A neutral O vacancy (site 2 of 3) in KLaFe2O6 (space group P4/mmm) (40-atom cell, from the pure elements) was studied in HSE06 (remark: doubtful: it includes the strain energy of another functional's geometry), where its formation energy equals -0.40 eV.
RuCo4Ni3 (space group Pmm2) was studied in PET-OMat-S (machine-learned potential), where its Hill shear modulus equals 99.61 GPa, its Young's modulus (Voigt–Reuss–Hill average) equals 250.3 GPa, its Poisson's ratio (Voigt–Reuss–Hill average) equals 0.256, its polycrystalline longitudinal sound velocity equals 5.649 km/s, its shear sound speed (polycrystalline) equals 3.234 km/s and its Debye temperature (elastic) equals 478.4 K.
Within LDA, a neutral interstitial C atom (Cᵢ) in MgIn₅Se₈ (space group I-4m2) (supercell of 28 atoms) is found to have a DOS within ~0.4 eV of E_F of 0.121 states/eV per atom.
Within r²SCAN+rVV10, the (010) surface of Hf₂N₂O (space group P2₁/m) (film thickness 3.4 Å) is found to have a surface energy σ of 1.67 J/m².
Within MACE-MPA-0 (machine-learned potential), the (100) surface of FeCoGa (space group I4mm) (film thickness 5.7 Å) is found to have a surface energy σ of 1.87 J/m².
Ta₂CoRu₃ (space group R-3m) was studied in PET-OMat-S (machine-learned potential), where its ΔH_f equals -0.10 eV atom⁻¹.
BeCdSSe (space group P3m1) was studied in GGA-PBEsol, where its ΔH_f equals -0.60 eV atom⁻¹.
Within r²SCAN, a neutral interstitial F atom (Fᵢ) in Mg₂Cd₃Zn₃S₈ (space group Pm) (supercell of 32 atoms) is found to have a computed largest energy gap near the Fermi level of 2.383 eV and a computed HOMO-LUMO energy gap ΔE_HL of 0.000 eV.
Within MS1, the (001) surface of InBr₂ (space group Pnna) (film thickness 15.5 Å) is found to have an ionization potential (IP) of 6.80 eV.
Zr₂TaTe₆ (space group C2/m) was studied in HISS, where its computed band gap E_g equals 0.00 eV.
The (10-10) surface of Y6GaAs2 (space group P-62m) (13.6 Å film) was studied in GGA-PBEsol, where its surface energy σ equals 0.83 J/m².
Within HSE06+D3(BJ), Hf₃ZrCl₈ (space group Cm) is found to have a computed band gap E_g of 1.35 eV.
Within TM, the (100) surface of Hf2Ni (space group I4/mcm) (9.5 Å film) is found to have a workfunction of 3.30 eV.
TeSe (space group P2₁2₁2₁) was studied in GGA-PBEsol, where its separation of the closest pair of atoms equals 2.553 Å.
Nb replacing Bi (Nb_Bi) in tetragonal scheelite BiVO₄ (space group I4₁/a) (1 of 4 replaced) was studied in r²SCAN+rVV10, where its total spin moment m_s of the cell equals 2 μB and its maximum atom-resolved spin moment equals 0.725 μB.
Within r²SCAN+SOC, Sb replacing Sn (Sb_Sn) (8-fold site) in Ni₆Cu₄Sn₃Bi (space group Cm) (1 of 9 replaced) (remark: doubtful: the cells may differ in a second way, such as a distortion that only some of them made, so their differences needn't come from the stated change) is found to have a DOS within ~0.4 eV of E_F of 0.539 states/eV per atom.
SrZnIn₂Sn (space group I4mm) was studied in optB88-vdW, where its computed band gap E_g equals 0.00 eV.
Pb₂SiO₄ (space group Pnma) was studied in r²SCAN, where its effective mass of electrons equals 0.98 m_0.
A neutral O monovacancy (V_O) (next to 2 Ni and 1 U) in UNiO₄ (space group Imma) (supercell of 24 atoms) was studied in GGA-PBEsol, where its mean outward relaxation of the nearest neighbours around the defect equals 0.061 Å and its maximum displacement of a host atom from its unrelaxed position equals 0.465 Å.
A neutral Ga-on-Sb antisite (next to 4 Ga) in InGa3Sb4 (space group Pmm2) (32-atom cell, from the pure elements) was studied in GGA-PBEsol, where its formation energy equals 1.10 eV.
The (11-20) surface of SrHfP₂ (space group R3m) (film thickness 9.6 Å) was studied in HISS, where its ionization potential (IP) equals 3.73 eV.
Within r²SCAN, Mg on a lattice site (Mg_Ru) in Ru (1 of 36 replaced) is found to have a DOS within ~0.4 eV of E_F of 0.817 states/eV per atom.
Within r²SCAN, the neutral Se self-interstitial (Seᵢ) in Fr₂PdSe₂ (space group Immm) (supercell of 40 atoms) is found to have a computed largest energy gap near the Fermi level of 1.011 eV and a computed HOMO-LUMO energy gap ΔE_HL of 1.011 eV.
Within HSE12s, La₂Ag₃CuAl₄ (space group P-4m2) is found to have a DOS within ~0.4 eV of E_F of 0.540 states/eV per atom.